Calculated properties

We ran r2SCAN+rVV10 on a free-standing (001) slab of antipolar orthorhombic (Pbca) Hf0.5Zr0.5O2 with 6 cation layers (indexed on a 10.0 × 5.2 × 5.1 Å cell, Hf and Zr in alternate planes, bare, doped with 2 La for Hf and 1 O vacancy per 53 Å² cell, dopants in the outermost cation layer) (remark: not checked against measurements) and found that its mean change on doping in the bond vectors of cation layer 1 (counted from the face near the dopants) is 0.78 Å, its mean change on doping in the bond vectors of cation layer 2 (counted from the face near the dopants) is 0.28 Å, its mean change on doping in the bond vectors of cation layer 3 (counted from the face near the dopants) is 0.08 Å, its mean change on doping in the bond vectors of cation layer 4 (counted from the face near the dopants) is 0.04 Å, its mean change on doping in the bond vectors of cation layer 5 (counted from the face near the dopants) is 0.02 Å and its mean change on doping in the bond vectors of cation layer 6 (counted from the face near the dopants) is 0.01 Å. When a free-standing (111) film of 6 cation layers cut from monoclinic (P21/c) Hf0.5Zr0.5O2 (Hf and Zr in alternate planes, bare, doped with 1 Sr for Hf and 1 O vacancy per 49 Å² cell, dopants in the middle layers) is calculated with r2SCAN+rVV10 (remark: not checked against measurements), the mean change on doping in the bond vectors of cation layer 1 (counted from the surface, mean of both faces) is 0.05 Å, the mean change on doping in the bond vectors of cation layer 2 (counted from the surface, mean of both faces) is 0.10 Å and the mean change on doping in the bond vectors of cation layer 3 (counted from the surface, mean of both faces) is 0.34 Å. We ran r2SCAN+rVV10 on a free-standing (-111) film of 6 cation layers cut from monoclinic (P21/c) ZrO2 (bare, doped with 1 N for O and 1 F for O per 44 Å² cell, dopants in the middle layers) (remark: not checked against measurements) and found that its mean change on doping in the bond vectors of cation layer 1 (counted from the surface, mean of both faces) is 0.03 Å, its mean change on doping in the bond vectors of cation layer 2 (counted from the surface, mean of both faces) is 0.04 Å and its mean change on doping in the bond vectors of cation layer 3 (counted from the surface, mean of both faces) is 0.07 Å. We ran r2SCAN+rVV10 on an unsupported (0001) slab of corundum-type α-Al2O3 (space group R-3c) containing 7 cation layers (indexed on a 4.8 × 4.8 × 13.0 Å cell, 2×2 cell, bare, doped with 1 In for Al per 78 Å² cell, dopants in the second cation layer) (remark: not checked against measurements) and found that its mean change on doping in the bond vectors of cation layer 1 (counted from the face near the dopants) is 0.08 Å, its mean change on doping in the bond vectors of cation layer 2 (counted from the face near the dopants) is 0.06 Å, its mean change on doping in the bond vectors of cation layer 3 (counted from the face near the dopants) is 0.02 Å, its mean change on doping in the bond vectors of cation layer 4 (counted from the face near the dopants) is 0.01 Å, its mean change on doping in the bond vectors of cation layer 5 (counted from the face near the dopants) is 0.00 Å and its mean change on doping in the bond vectors of cation layer 6 (counted from the face near the dopants) is 0.00 Å. We ran r2SCAN+rVV10 on anatase TiO2 (101) (bulk I41/amd, free-standing slab, 6 cation layers) (2×1 cell, bare, doped with 2 Sc for Ti and 1 O vacancy per 39 Å² cell, dopants in the second cation layer) (remark: not checked against measurements) and found that its mean change on doping in the bond vectors of cation layer 1 (counted from the face near the dopants) is 0.34 Å, its mean change on doping in the bond vectors of cation layer 2 (counted from the face near the dopants) is 0.43 Å, its mean change on doping in the bond vectors of cation layer 3 (counted from the face near the dopants) is 0.11 Å, its mean change on doping in the bond vectors of cation layer 4 (counted from the face near the dopants) is 0.05 Å, its mean change on doping in the bond vectors of cation layer 5 (counted from the face near the dopants) is 0.02 Å and its mean change on doping in the bond vectors of cation layer 6 (counted from the face near the dopants) is 0.01 Å. When a vacuum-separated HfO2 (001) slab containing 6 cation planes and constructed from the non-centrosymmetric orthorhombic structure (space group Pca2_1) (polar axis c, 1×2 cell, with 2 × (OH⁻ added on the positive face and H⁺ added on the negative face), doped with 1 Ba for Hf and 1 O vacancy per 52 Å² cell, dopants in the outermost cation layer at the polarization's positive face) is calculated with r2SCAN+rVV10 (remark: not checked against measurements), the mean change on doping in the bond vectors of cation layer 1 (counted from the polarization's positive face) is 0.93 Å, the mean change on doping in the bond vectors of cation layer 2 (counted from the polarization's positive face) is 0.28 Å, the mean change on doping in the bond vectors of cation layer 3 (counted from the polarization's positive face) is 0.07 Å, the mean change on doping in the bond vectors of cation layer 4 (counted from the polarization's positive face) is 0.03 Å, the mean change on doping in the bond vectors of cation layer 5 (counted from the polarization's positive face) is 0.01 Å and the mean change on doping in the bond vectors of cation layer 6 (counted from the polarization's positive face) is 0.01 Å. We ran r2SCAN+rVV10 on a free-standing (100) film of 6 cation layers cut from polar orthorhombic (Pca21) HfO2 (polar axis c, 1×2 cell, bare, doped with 2 Y for Hf and 1 O vacancy per 51 Å² cell, dopants in the second cation layer) (remark: not checked against measurements) and found that its mean change on doping in the bond vectors of cation layer 1 (counted from the face near the dopants) is 0.41 Å, its mean change on doping in the bond vectors of cation layer 2 (counted from the face near the dopants) is 0.33 Å, its mean change on doping in the bond vectors of cation layer 3 (counted from the face near the dopants) is 0.11 Å, its mean change on doping in the bond vectors of cation layer 4 (counted from the face near the dopants) is 0.03 Å, its mean change on doping in the bond vectors of cation layer 5 (counted from the face near the dopants) is 0.01 Å and its mean change on doping in the bond vectors of cation layer 6 (counted from the face near the dopants) is 0.00 Å. When an isolated slab with 6 metal-atom layers built from bulk P42/nmc Hf0.5Zr0.5O2 in the (101) orientation (indexed on a 3.6 × 3.6 × 5.2 Å cell, Hf and Zr in alternate planes, bare, doped with 2 In for Hf and 1 O vacancy per 45 Å² cell, dopants in the second cation layer) is calculated with r2SCAN+rVV10 (remark: not checked against measurements; the doped film is only metastable), the mean change on doping in the bond vectors of cation layer 1 (counted from the face near the dopants) is 0.51 Å, the mean change on doping in the bond vectors of cation layer 2 (counted from the face near the dopants) is 0.32 Å, the mean change on doping in the bond vectors of cation layer 3 (counted from the face near the dopants) is 0.10 Å, the mean change on doping in the bond vectors of cation layer 4 (counted from the face near the dopants) is 0.02 Å, the mean change on doping in the bond vectors of cation layer 5 (counted from the face near the dopants) is 0.01 Å and the mean change on doping in the bond vectors of cation layer 6 (counted from the face near the dopants) is 0.01 Å. We ran r2SCAN+rVV10 on a vacuum-separated ZrO2 (100) slab containing 6 cation planes and constructed from the non-centrosymmetric orthorhombic structure (space group Pca2_1) (polar axis c, 1×2 cell, bare, doped with 2 Nd for Zr and 1 O vacancy per 51 Å² cell, dopants in the outermost cation layer) (remark: not checked against measurements; the doped film is only metastable) and found that its mean change on doping in the bond vectors of cation layer 1 (counted from the face near the dopants) is 0.97 Å, its mean change on doping in the bond vectors of cation layer 2 (counted from the face near the dopants) is 0.40 Å, its mean change on doping in the bond vectors of cation layer 3 (counted from the face near the dopants) is 0.16 Å, its mean change on doping in the bond vectors of cation layer 4 (counted from the face near the dopants) is 0.06 Å, its mean change on doping in the bond vectors of cation layer 5 (counted from the face near the dopants) is 0.04 Å and its mean change on doping in the bond vectors of cation layer 6 (counted from the face near the dopants) is 0.03 Å. When a free-standing (101) film of 6 cation layers cut from tetragonal (P42/nmc) ZrO2 (indexed on a 3.6 × 3.6 × 5.2 Å cell, 1×2 cell, bare, doped with 2 La for Zr and 1 O vacancy per 91 Å² cell, dopants in the middle layers) is calculated with r2SCAN+rVV10 (remark: not checked against measurements; the doped film is only metastable), the mean change on doping in the bond vectors of cation layer 1 (counted from the surface, mean of both faces) is 0.12 Å, the mean change on doping in the bond vectors of cation layer 2 (counted from the surface, mean of both faces) is 0.13 Å and the mean change on doping in the bond vectors of cation layer 3 (counted from the surface, mean of both faces) is 0.23 Å. We ran r2SCAN+rVV10 on a free-standing β-Ga2O3 (100) slab (C2/m phase) with 6 cation layers (indexed on a 12.2 × 3.0 × 5.8 Å cell, 2×1 cell, bare, doped with 1 Mg for Ga and 1 interstitial H per 35 Å² cell, dopants in the second cation layer) (remark: not checked against measurements) and found that its mean change on doping in the bond vectors of cation layer 1 (counted from the face near the dopants) is 0.03 Å, its mean change on doping in the bond vectors of cation layer 2 (counted from the face near the dopants) is 0.14 Å, its mean change on doping in the bond vectors of cation layer 3 (counted from the face near the dopants) is 0.06 Å, its mean change on doping in the bond vectors of cation layer 4 (counted from the face near the dopants) is 0.02 Å, its mean change on doping in the bond vectors of cation layer 5 (counted from the face near the dopants) is 0.01 Å and its mean change on doping in the bond vectors of cation layer 6 (counted from the face near the dopants) is 0.00 Å. When a vacuum-separated HfO2 (100) slab containing 6 cation planes and constructed from the non-centrosymmetric orthorhombic structure (space group Pca2_1) (polar axis c, 1×2 cell, bare, doped with 1 N for O and 1 F for O per 51 Å² cell, dopants in the outermost cation layer) is calculated with r2SCAN+rVV10 (remark: not checked against measurements), the mean change on doping in the bond vectors of cation layer 1 (counted from the face near the dopants) is 0.13 Å, the mean change on doping in the bond vectors of cation layer 2 (counted from the face near the dopants) is 0.08 Å, the mean change on doping in the bond vectors of cation layer 3 (counted from the face near the dopants) is 0.03 Å, the mean change on doping in the bond vectors of cation layer 4 (counted from the face near the dopants) is 0.01 Å, the mean change on doping in the bond vectors of cation layer 5 (counted from the face near the dopants) is 0.00 Å and the mean change on doping in the bond vectors of cation layer 6 (counted from the face near the dopants) is 0.00 Å. When a free-standing (001) film of 6 cation layers cut from polar orthorhombic (Pca21) ZrO2 (polar axis c, 1×2 cell, with 2 × (OH⁻ added on the positive face and H⁺ added on the negative face), doped with 1 Ta for Zr and 1 N for O per 53 Å² cell, dopants in the outermost cation layer at the polarization's positive face) is calculated with r2SCAN+rVV10 (remark: not checked against measurements; includes a lasting rearrangement of the host), the mean change on doping in the bond vectors of cation layer 1 (counted from the polarization's positive face) is 0.35 Å, the mean change on doping in the bond vectors of cation layer 2 (counted from the polarization's positive face) is 0.17 Å, the mean change on doping in the bond vectors of cation layer 3 (counted from the polarization's positive face) is 0.09 Å, the mean change on doping in the bond vectors of cation layer 4 (counted from the polarization's positive face) is 0.03 Å, the mean change on doping in the bond vectors of cation layer 5 (counted from the polarization's positive face) is 0.01 Å and the mean change on doping in the bond vectors of cation layer 6 (counted from the polarization's positive face) is 0.00 Å. When an M-phase (P21/c) HfO2 (-111) film with 6 layers of metal ions and vacuum on both sides (with 2 H2O taken up on each face, doped with 2 La for Hf and 1 O vacancy per 44 Å² cell, dopants in the middle layers) is calculated with r2SCAN+rVV10 (remark: not checked against measurements), the mean change on doping in the bond vectors of cation layer 1 (counted from the surface, mean of both faces) is 0.06 Å, the mean change on doping in the bond vectors of cation layer 2 (counted from the surface, mean of both faces) is 0.11 Å and the mean change on doping in the bond vectors of cation layer 3 (counted from the surface, mean of both faces) is 0.43 Å. When an M-phase (P21/c) ZrO2 (-111) film with 6 layers of metal ions and vacuum on both sides (bare, doped with 2 Sm for Zr and 1 O vacancy per 44 Å² cell, dopants in the middle layers) is calculated with r2SCAN+rVV10 (remark: not checked against measurements), the mean change on doping in the bond vectors of cation layer 1 (counted from the surface, mean of both faces) is 0.10 Å, the mean change on doping in the bond vectors of cation layer 2 (counted from the surface, mean of both faces) is 0.14 Å and the mean change on doping in the bond vectors of cation layer 3 (counted from the surface, mean of both faces) is 0.30 Å. When an M-phase (P21/c) Hf0.5Zr0.5O2 (-111) film with 6 layers of metal ions and vacuum on both sides (Hf and Zr in alternate planes, bare, doped with 1 Be for Hf and 1 O vacancy per 44 Å² cell, dopants in the outermost cation layer) is calculated with r2SCAN+rVV10 (remark: not checked against measurements), the mean change on doping in the bond vectors of cation layer 1 (counted from the face near the dopants) is 0.64 Å, the mean change on doping in the bond vectors of cation layer 2 (counted from the face near the dopants) is 0.08 Å, the mean change on doping in the bond vectors of cation layer 3 (counted from the face near the dopants) is 0.03 Å, the mean change on doping in the bond vectors of cation layer 4 (counted from the face near the dopants) is 0.01 Å, the mean change on doping in the bond vectors of cation layer 5 (counted from the face near the dopants) is 0.01 Å and the mean change on doping in the bond vectors of cation layer 6 (counted from the face near the dopants) is 0.00 Å. We ran r2SCAN+rVV10 on a vacuum-separated ZrO2 (001) slab containing 6 cation planes and constructed from the non-centrosymmetric orthorhombic structure (space group Pca2_1) (polar axis c, 1×2 cell, with 2 × (OH⁻ added on the positive face and H⁺ added on the negative face), doped with 1 Zn for Zr and 1 O vacancy per 53 Å² cell, dopants in the outermost cation layer at the polarization's positive face) (remark: not checked against measurements; the doped film is only metastable) and found that its mean change on doping in the bond vectors of cation layer 1 (counted from the polarization's positive face) is 0.53 Å, its mean change on doping in the bond vectors of cation layer 2 (counted from the polarization's positive face) is 0.13 Å, its mean change on doping in the bond vectors of cation layer 3 (counted from the polarization's positive face) is 0.06 Å, its mean change on doping in the bond vectors of cation layer 4 (counted from the polarization's positive face) is 0.02 Å, its mean change on doping in the bond vectors of cation layer 5 (counted from the polarization's positive face) is 0.01 Å and its mean change on doping in the bond vectors of cation layer 6 (counted from the polarization's positive face) is 0.00 Å.